Formula	Symmetry	Method	Result
La2PtAuAl6	P4mm	r2SCAN	electrons per atom (filled shells, Au 5d) 9.5; band centre from the Fermi level (filled shells, Au 5d) -5.66 eV; electrons per atom (filled shells, Al 3p) 2.2; band centre from the Fermi level (filled shells, Al 3p) -3.03 eV
Cr2S2BrCl	Pmm2, no. 25	r²SCAN+rVV10	electron mass within layers 0.42 m_e; electron density of states mass 3.8 m_e; effective density of conduction states at 300 K 1.9e+20 per cm³; distance to the next conduction band of its spin 0.02 eV; distance to the conduction bottom of the other spin 1.01 eV; hole mass 0.98 m_e